Calculated properties

formula & space group & case & functional & result \\
\hline
tetragonal Al4Pt4Sr3 & I-42m & - & r2SCAN & electronic density of states near the Fermi level (within about 0.4 eV) 0.422 states/eV per atom \\
monoclinic Nb3Ti4 & P2_1/m & neutral titanium on the niobium site (site 2 of 3), 28-atom cell & r2SCAN & electronic density of states near the Fermi level (within about 0.4 eV) 1.466 states/eV per atom \\
hexagonal FeGeTa & P-62m & substitutional aluminum impurity at the germanium site (next to 6 Fe and 3 Ta), 16.7% Al & PBEsol & electronic density of states near the Fermi level (within about 0.4 eV) 0.569 states/eV per atom; DOS spin polarization near E_F -1.95 %; total magnetization of the cell 8.096 Bohr magnetons; maximum spin magnetic moment on a single atom 1.360 Bohr magnetons \\
tetragonal Mg4Pt2Y & P4_2/mnm & substitutional silver impurity at the magnesium site, 1 in 32 & PBEsol & electronic density of states near the Fermi level (within about 0.4 eV) 0.515 states/eV per atom \\